Simulation summary

r2SCAN gives tetragonal ordered Hg0.5Cd0.5AsP(101) surface (P41) (remark: may be polar) a γ_surf of 0.5 J m-2.

r2SCAN predicts that hexagonal Rh3AlBi2(20-23) surface (P63/mcm) has a γ_surf of 0.7 J m-2.

r2SCAN+rVV10 gives the (0001) surface of CsLaTe2 (R-3m) a γ_surf of 0.4 J m-2.

r2SCAN predicts that orthorhombic BeSiP2(110) surface (Pca21) has a γ_surf of 1.1 J m-2.

r2SCAN+rVV10 gives the (01-18) surface of ZnGaAsS (R3m) a γ_surf of 0.8 J m-2.

r2SCAN gives hexagonal ordered Ge0.125Si0.875C(20-23) surface (P63mc) (remark: may be polar) a γ_surf of 3.4 J m-2.

r2SCAN gives rhombohedral La3Cu3BiAs3(01-12) surface (R3c) a γ_surf of 0.9 J m-2.

r2SCAN gives the (211) surface of CaPtSi (P213) a γ_surf of 1.3 J m-2.

r2SCAN predicts that a (302) slab of irarsite (IrAsS) (P213) has a γ_surf of 1.9 J m-2.

r2SCAN+rVV10 gives monoclinic CsWOF6(10-1) surface (Cm) a γ_surf of 0.2 J m-2.

r2SCAN predicts that the (221) surface of LiPdGa2 (Fm-3m) (remark: perhaps lowered by a distortion) has a γ_surf of 0.8 J m-2.

r2SCAN+rVV10 gives tetragonal AgCuHgSnTe4(312) surface (I-4) a γ_surf of 0.5 J m-2.

r2SCAN+rVV10 gives the (10-14) surface of Rb2Na2Sn2Sb2BrCl (R3m) (remark: may be polar) a γ_surf of 0.4 J m-2.

r2SCAN+rVV10 gives orthorhombic Na6BP(PO4)2(010) surface (Imm2) a γ_surf of 0.1 J m-2.

r2SCAN gives α-BeH2(110) surface (Ibam) a γ_surf of 0.2 J m-2.

r2SCAN+rVV10 gives the (311) surface of Ba2ZnTaO6 (Fm-3m) a γ_surf of 1.0 J m-2.